Simulation summary

formula; symmetry; theory; result; experiment
WSe2 (tungsten(IV) selenide); P-6m2, #187; r2SCAN+rVV10 and r2SCAN; "Raman shift of the strongest line 255 1/cm; area percentage of the strongest Raman peak 73; scattering efficiency of the strongest Raman line 2500 ×10⁻⁹ per cm per sr; Raman efficiency summed over all modes 3500 ×10⁻⁹ per cm per sr; ⟨ε_∞⟩ 11.56"; -
InAlTe3; Cc, #9; r2SCAN+rVV10 and r2SCAN; "Raman shift of the strongest line 109 1/cm; area percentage of the strongest Raman peak 36; scattering efficiency of the strongest Raman line 11000 ×10⁻⁹ per cm per sr; Raman efficiency summed over all modes 30000 ×10⁻⁹ per cm per sr; ⟨ε_∞⟩ 8.24"; -
Ag2AlAsSe4; I-4, #82; r2SCAN+rVV10 and r2SCAN; "Raman shift of the strongest line 161 1/cm; area percentage of the strongest Raman peak 32; scattering efficiency of the strongest Raman line 4900 ×10⁻⁹ per cm per sr; Raman efficiency summed over all modes 15000 ×10⁻⁹ per cm per sr; ⟨ε_∞⟩ 8.98"; -
C12H10CdN2O4; I4_122, #98; r2SCAN+rVV10 and r2SCAN; "Raman shift of the strongest line 122 1/cm; area percentage of the strongest Raman peak 14; scattering efficiency of the strongest Raman line 200 ×10⁻⁹ per cm per sr; Raman efficiency summed over all modes 1400 ×10⁻⁹ per cm per sr; ⟨ε_∞⟩ 2.86"; -
Ca2YSbO6; Pc, #7; DFT (r2SCAN); "Raman shift of the strongest line 687 1/cm; area percentage of the strongest Raman peak 36; scattering efficiency of the strongest Raman line 97 ×10⁻⁹ per cm per sr; Raman efficiency summed over all modes 270 ×10⁻⁹ per cm per sr; ⟨ε_∞⟩ 3.68"; -
MgHgS2; P-4m2; DFT (r2SCAN); "Raman shift of the strongest line 53 1/cm; area percentage of the strongest Raman peak 85; scattering efficiency of the strongest Raman line 3000 ×10⁻⁹ per cm per sr; Raman efficiency summed over all modes 3600 ×10⁻⁹ per cm per sr; ⟨ε_∞⟩ 5.64"; -
ZnIn2Te4 (zinc indium telluride); I-42m, #121; r2SCAN+rVV10 and r2SCAN; "Raman shift of the strongest line 99 1/cm; area percentage of the strongest Raman peak 45; scattering efficiency of the strongest Raman line 9100 ×10⁻⁹ per cm per sr; Raman efficiency summed over all modes 20000 ×10⁻⁹ per cm per sr; ⟨ε_∞⟩ 8.76"; -
SiO2; Cc; DFT (r2SCAN); "Raman shift of the strongest line 236 1/cm; area percentage of the strongest Raman peak 29; scattering efficiency of the strongest Raman line 16 ×10⁻⁹ per cm per sr; Raman efficiency summed over all modes 56 ×10⁻⁹ per cm per sr; ⟨ε_∞⟩ 2.14"; SiO2 (amorphous): electronic permittivity 2.13 (293 K, square of refractive index)
Mg2SeS; P3m1; DFT (r2SCAN); "Raman shift of the strongest line 280 1/cm; area percentage of the strongest Raman peak 45; scattering efficiency of the strongest Raman line 31 ×10⁻⁹ per cm per sr; Raman efficiency summed over all modes 68 ×10⁻⁹ per cm per sr; ⟨ε_∞⟩ 4.01"; -
BaS3 (barium trisulfide); P2_12_12, #18; r2SCAN+rVV10 and r2SCAN; "Raman shift of the strongest line 446 1/cm; area percentage of the strongest Raman peak 40; scattering efficiency of the strongest Raman line 8200 ×10⁻⁹ per cm per sr; Raman efficiency summed over all modes 20000 ×10⁻⁹ per cm per sr; ⟨ε_∞⟩ 5.59"; -
full-Heusler Ni2HfSn; Fm-3m, #225; DFT (r2SCAN); Raman shift of the strongest line 113 1/cm; -
InAlS3; Cmc2_1, #36; r2SCAN+rVV10 and r2SCAN; "Raman shift of the strongest line 325 1/cm; area percentage of the strongest Raman peak 32; scattering efficiency of the strongest Raman line 1400 ×10⁻⁹ per cm per sr; Raman efficiency summed over all modes 4300 ×10⁻⁹ per cm per sr; ⟨ε_∞⟩ 5.99"; -
Si2(CN2)N2; Aea2; DFT (r2SCAN); "Raman shift of the strongest line 1626 1/cm; area percentage of the strongest Raman peak 42; scattering efficiency of the strongest Raman line 130 ×10⁻⁹ per cm per sr; Raman efficiency summed over all modes 310 ×10⁻⁹ per cm per sr; ⟨ε_∞⟩ 3.34"; -
Sc2TeO6 (scandium tellurate); P321, #150; DFT (r2SCAN); "Raman shift of the strongest line 726 1/cm; area percentage of the strongest Raman peak 33; scattering efficiency of the strongest Raman line 220 ×10⁻⁹ per cm per sr; Raman efficiency summed over all modes 670 ×10⁻⁹ per cm per sr; ⟨ε_∞⟩ 4.06"; -
Heusler Ni2NbAl; -; DFT (r2SCAN); Raman shift of the strongest line 117 1/cm; -
matsubaraite (Sr4Ti5Si4O22); C2/m, #12; DFT (r2SCAN); "Raman shift of the strongest line 268 1/cm; area percentage of the strongest Raman peak 13; scattering efficiency of the strongest Raman line 130 ×10⁻⁹ per cm per sr; Raman efficiency summed over all modes 1000 ×10⁻⁹ per cm per sr; ⟨ε_∞⟩ 3.99"; -
eulytite (bismuth orthosilicate); -; DFT (r2SCAN); "Raman shift of the strongest line 96 1/cm; area percentage of the strongest Raman peak 36; scattering efficiency of the strongest Raman line 310 ×10⁻⁹ per cm per sr; Raman efficiency summed over all modes 860 ×10⁻⁹ per cm per sr; ⟨ε_∞⟩ 3.93"; -
MgB4 (magnesium tetraboride); Pnma, #62; DFT (r2SCAN); "Raman shift of the strongest line 953 1/cm; area percentage of the strongest Raman peak 20; scattering efficiency of the strongest Raman line 5800 ×10⁻⁹ per cm per sr; Raman efficiency summed over all modes 29000 ×10⁻⁹ per cm per sr; ⟨ε_∞⟩ 10.53"; -
GeRuS; Pmn2_1, #31; DFT (r2SCAN); "Raman shift of the strongest line 393 1/cm; area percentage of the strongest Raman peak 26; scattering efficiency of the strongest Raman line 14000 ×10⁻⁹ per cm per sr; Raman efficiency summed over all modes 55000 ×10⁻⁹ per cm per sr; ⟨ε_∞⟩ 18.31"; -
Zn2TeSe; R3m, #160; r2SCAN+rVV10 and r2SCAN; "Raman shift of the strongest line 157 1/cm; area percentage of the strongest Raman peak 56; scattering efficiency of the strongest Raman line 170 ×10⁻⁹ per cm per sr; Raman efficiency summed over all modes 300 ×10⁻⁹ per cm per sr; ⟨ε_∞⟩ 7.22"; -
Ag2GeTeO6; R3, #146; DFT (r2SCAN); "Raman shift of the strongest line 682 1/cm; area percentage of the strongest Raman peak 67; scattering efficiency of the strongest Raman line 1600 ×10⁻⁹ per cm per sr; Raman efficiency summed over all modes 2400 ×10⁻⁹ per cm per sr; ⟨ε_∞⟩ 4.38"; -
TeOF2; P21; r2SCAN+rVV10 and r2SCAN; "Raman shift of the strongest line 507 1/cm; area percentage of the strongest Raman peak 16; scattering efficiency of the strongest Raman line 200 ×10⁻⁹ per cm per sr; Raman efficiency summed over all modes 1300 ×10⁻⁹ per cm per sr; ⟨ε_∞⟩ 3.24"; -
NdP3O9·3H2O; P-6, #174; DFT (r2SCAN); "Raman shift of the strongest line 63 1/cm; area percentage of the strongest Raman peak 14; scattering efficiency of the strongest Raman line 42 ×10⁻⁹ per cm per sr; Raman efficiency summed over all modes 310 ×10⁻⁹ per cm per sr; ⟨ε_∞⟩ 2.52"; -
Be2Si2AsP3; C2, #5; DFT (r2SCAN); "Raman shift of the strongest line 315 1/cm; area percentage of the strongest Raman peak 19; scattering efficiency of the strongest Raman line 960 ×10⁻⁹ per cm per sr; Raman efficiency summed over all modes 5100 ×10⁻⁹ per cm per sr; ⟨ε_∞⟩ 8.94"; -